Fe2AlSi (space group Pm-3m), neutral silicon vacancy defect (Vac_Si) (site 1 of 2), 32-atom simulation cell by r²SCAN → density of states within about 0.4 eV of the Fermi level 0.425 states/eV per atom, spin polarisation near the Fermi level -37.46 %, net spin moment of the cell 8.736 μB, largest spin moment on one atom 1.449 μB
CuBiIn4Se8 (space group R3m), neutral indium vacancy defect (Vac_In) (4-fold site), 28-atom simulation cell by GAM (remark: doubtful: the moment doesn't fit the electron count, so bands are partly filled on this k-mesh) → calculated widest gap near the Fermi level 0.343 eV, calculated gap between filled and empty levels 0.000 eV
Pt3Ni (space group P-6m2), neutral nickel vacancy defect (Vac_Ni), 36-atom simulation cell by r2SCAN+rVV10 (remark: doubtful: the run may have ended in a false, metastable or unconverged electronic or spin state) → density of states within about 0.4 eV of the Fermi level 1.109 states/eV per atom, spin polarisation near the Fermi level -36.56 %, net spin moment of the cell 15.96 μB, largest spin moment on one atom 1.140 μB
HfV2Ga4 (space group I4/mmm), neutral vanadium-on-hafnium antisite defect, 28-atom simulation cell by r²SCAN (remark: doubtful) → density of states within about 0.4 eV of the Fermi level 0.455 states/eV per atom, net spin moment of the cell 1.653 μB, largest spin moment on one atom 2.311 μB
PtNi5 (space group P4/mmm), (110) surface, film thickness 3.6 Å by MACE-MPA-0 (machine-learned potential) → surface energy 2.04 J/m²
Y2CS (space group R-3m), nitrogen incorporated on the carbon sublattice (N_C), 1-in-7 replacement by HSE06 → calculated widest gap near the Fermi level 0.451 eV, calculated gap between filled and empty levels 0.000 eV
NbFe8Al3 (space group P3m1), cadmium incorporated on the aluminum sublattice (Cd_Al) (next to 3 Al, 12 Fe and 1 Nb), 1-in-9 replacement by r²SCAN → lattice constant a 4.820 Å, lattice constant c 7.811 Å, mean distance from the doped site to its 16 nearest neighbours 2.872 Å, change in volume per atom 1.304 %
Li2CaAg2P2 (space group R-3m) by r2SCAN+SOC → calculated band gap 0.00 eV
Tl2HfSe3 (space group P2_1/m), (010) surface, film thickness 4.0 Å by HSE06 → electron affinity 3.16 eV
MgZn2S3 (space group P6_3mc), chlorine incorporated on the sulfur sublattice (Cl_S) (next to 3 Mg and 1 Zn), 16.7% Cl-doped by TASK → calculated gap between filled and empty levels 0.426 eV
LiZn2GaSe4 (space group I-42m) by TASK → calculated band gap 3.20 eV
ScTiCu4Al2 (space group Fddd), lutetium incorporated on the scandium sublattice (Lu_Sc), 1-in-4 replacement by r²SCAN → lattice constant a 8.602 Å, lattice constant b 8.607 Å, lattice constant c 12.18 Å, mean distance from the doped site to its 14 nearest neighbours 2.867 Å, change in volume per atom 0.946 %
Zr4RhGa (space group I422), (100) surface, film thickness 6.6 Å by r²SCAN → work function 3.40 eV
SnSb3 (space group R-3m), (10-11) surface, film thickness 12.3 Å by r²SCAN (remark: doubtful: the cells may differ in a second way, such as a distortion that only some of them made, so their differences needn't come from the stated change) → surface energy 0.33 J/m²
Mg2Pd3Sn2 (space group R3m), (11-20) surface, film thickness 11.2 Å by HSE06 → calculated band gap 0.00 eV
Ti3RhCo2Ir6 (space group P2/m) by GGA-PBEsol (remark: doubtful: two programs disagree under PBEsol) → density of states within about 0.4 eV of the Fermi level 0.882 states/eV per atom
In2AlAs3 (space group C222_1), germanium incorporated on the arsenic sublattice (Ge_As) (next to 2 Al and 2 In), 1-in-12 replacement by r²SCAN → lattice constant a 5.944 Å, lattice constant b 18.04 Å, lattice constant c 5.932 Å, mean distance from the doped site to its 4 nearest neighbours 2.553 Å, change in volume per atom 0.360 %
LaNiRuGe2 (space group I-4m2), (100) surface, 6.1 Å film by optB88-vdW → work function 3.52 eV
ordered In0.6Al0.4As0.8Sb0.2 (space group Imm2), (010) surface, film thickness 6.4 Å by HSEsol+SOC → calculated band gap 0.42 eV
perovskite InCrO3 by PBEsol+SOC (remark: not the ground state) → magnetic moment 0.60 μB per atom
Ga3PAs2 (space group Cmc21), (110) surface, 11.6 Å film by HSE12 → electron affinity 3.52 eV
full-Heusler Ba2AuSb, neutral gold-on-antimony antisite defect (Au_Sb), 32-atom simulation cell by GAM → largest spin moment on one atom 0.024 μB
LiLuC2O6 (space group R-3), barium incorporated on the lutetium sublattice (Ba_Lu), 1-in-4 replacement by MACE-MPA-0 (machine-learned potential) → substitution energy 2.74 eV
LiMn3S4F2 (space group P-3m1), Ge substituting for Mn (next to 3 F and 3 S), 1 in 9 by HISS → net spin moment of the cell 31 μB, largest spin moment on one atom 4.365 μB